Computed values

Task: estimate the r²SCAN result for HfZr$_2$TiN$_4$ (Pmm2).
Answer: resistivity at 300 K 25.8 μΩ cm